First-principles data

We ran DFT-PBEsol on RhNi5Cu4 (P4/mmm) and found that its electronic density of states near the Fermi level (within about 0.2 eV) is 1.387 states/eV per atom and its largest single-site spin moment (m_max) is 0.429 Bohr magnetons.

We ran PBEsol+SOC on HfAu4 (I4/mmm) and found that its electronic density of states near the Fermi level (within about 0.2 eV) is 0.354 states/eV per atom.

When BaRhTeO6 (P312) is calculated with optPBE-vdW (remark: doubtful: the average over energy may be far from the value at the Fermi level itself, and can even change the other way), the electronic density of states near the Fermi level (within about 0.2 eV) is 0.571 states/eV per atom.

We ran DFT-PBEsol on SrGa6 (P4/mmm) and found that its electronic density of states near the Fermi level (within about 0.2 eV) is 0.326 states/eV per atom.

We ran DFT (LDA) on Zr6FeAl2 (P-62m) and found that its electronic density of states near the Fermi level (within about 0.2 eV) is 1.133 states/eV per atom.

When TaNi6Ga (P4/mmm) is calculated with r²SCAN-L, the electronic density of states near the Fermi level (within about 0.2 eV) is 0.236 states/eV per atom.

When MnFe6Ge (P-6m2) (+1.2% uniaxial strain along [11-20]) is calculated with DFT-PBEsol (remark: doubtful: the cells may differ in a second way, such as a distortion that only some of them made, so their differences needn't come from the stated change), the electronic density of states near the Fermi level (within about 0.2 eV) is 1.087 states/eV per atom.

We ran HSEsol on CsCl-type LaIn and found that its electronic density of states near the Fermi level (within about 0.2 eV) is 0.348 states/eV per atom and its average electron speed at the Fermi level is 4.484 10⁵ m/s.

We ran HISS on Cu4Zn3 (Immm) (at 5 GPa) and found that its electronic density of states near the Fermi level (within about 0.2 eV) is 0.215 states/eV per atom.

We ran DFT-PBEsol on Cu4AgAl5 (P4/mmm) (uniaxially strained by -2.4% along [110]) and found that its electronic density of states near the Fermi level (within about 0.2 eV) is 0.331 states/eV per atom.

We ran DFT-PBEsol on Sc2TeS (P4/mmm) and found that its electronic density of states near the Fermi level (within about 0.2 eV) is 0.640 states/eV per atom, its average electron speed at the Fermi level is 5.764 10⁵ m/s, its modulus of rigidity (Hill average) is 37.68 GPa, its aggregate Young's modulus Y (VRH) is 98.25 GPa, its c11 is 135.0 GPa and its c12 is 92.78 GPa.

When VTe2 (R3m) (at 1.5 GPa) is calculated with r²SCAN+D3(BJ), the electronic density of states near the Fermi level (within about 0.2 eV) is 0.307 states/eV per atom, the average electron speed at the Fermi level is 2.088 10⁵ m/s, the spin polarisation in the vicinity of the Fermi level is 50.86 % and the largest single-site spin moment (m_max) is 1.179 Bohr magnetons.

When Hf3Se4Te2 (C2/m) (P = 2 GPa) is calculated with rev-vdW-DF2, the electronic density of states near the Fermi level (within about 0.2 eV) is 0.186 states/eV per atom.

When Hg3SnSe3Te (Amm2) is calculated with DFT-PBEsol, the electronic density of states near the Fermi level (within about 0.2 eV) is 0.290 states/eV per atom, the modulus of rigidity (Hill average) is 23.52 GPa, the aggregate Young's modulus Y (VRH) is 62.95 GPa, the ν_H is 0.338, the aggregate compressional wave velocity V_P is 3.242 km/s and the S-wave velocity of the polycrystalline material is 1.604 km/s.

When CaAlGe (P-6m2) (on the lattice of BaAlGe) is calculated with DFT-r2SCAN, the electronic density of states near the Fermi level (within about 0.2 eV) is 0.431 states/eV per atom and the average electron speed at the Fermi level is 6.354 10⁵ m/s.

We ran DFT-PBEsol on BaSrAgCuO4 (Pmmm) (strained +2.4% in shear between [100] and [001]) and found that its electronic density of states near the Fermi level (within about 0.2 eV) is 0.176 states/eV per atom, its strain energy E_s is 1.095 meV per atom and its shearing stress is 0.998 GPa.

We ran DFT (LDA) on Hf2VS2Se4 (P-3m1) (uniaxially strained by -0.8% along [0001]) and found that its electronic density of states near the Fermi level (within about 0.2 eV) is 0.272 states/eV per atom, its spin polarisation in the vicinity of the Fermi level is 64.26 % and its largest single-site spin moment (m_max) is 1.132 Bohr magnetons.

We ran DFT-r2SCAN on BaRh3Sn2 (P6/mmm) (-3% biaxial strain in the (11-20) plane) (remark: doubtful) and found that its electronic density of states near the Fermi level (within about 0.2 eV) is 0.287 states/eV per atom and its strain energy E_s is 29.89 meV per atom.

When rock-salt tantalum(IV) carbide (ε_biax = +0.8% in the (001) plane) is calculated with WC, the electronic density of states near the Fermi level (within about 0.2 eV) is 0.316 states/eV per atom and the average electron speed at the Fermi level is 9.506 10⁵ m/s.

When Ba2SrAlO (P4/mmm) is calculated with LAK, the electronic density of states near the Fermi level (within about 0.2 eV) is 0.644 states/eV per atom.

When TiRuAl5 (P4/mmm) (ε_biax = -2% in the (001) plane) is calculated with rMS-RPBEl, the electronic density of states near the Fermi level (within about 0.2 eV) is 0.375 states/eV per atom, the strain energy E_s is 8.887 meV per atom and the mean in-plane normal stress in the tension-positive convention is -4.412 GPa.

We ran DFT-r2SCAN on 1T-VS2 (P-3m1) (at 1.5 GPa) and found that its electronic density of states near the Fermi level (within about 0.2 eV) is 0.709 states/eV per atom and its average electron speed at the Fermi level is 3.218 10⁵ m/s.

When NpIr2Si2 (P4/nmm) is calculated with vdW-DF-cx (remark: not the ground state), the electronic density of states near the Fermi level (within about 0.2 eV) is 1.735 states/eV per atom, the spin polarisation in the vicinity of the Fermi level is 72.35 % and the largest single-site spin moment (m_max) is 3.373 Bohr magnetons.

We ran DFT-PBEsol on Zr5Al2C3 (R-3m) (remark: doubtful) and found that its electronic density of states near the Fermi level (within about 0.2 eV) is 0.292 states/eV per atom.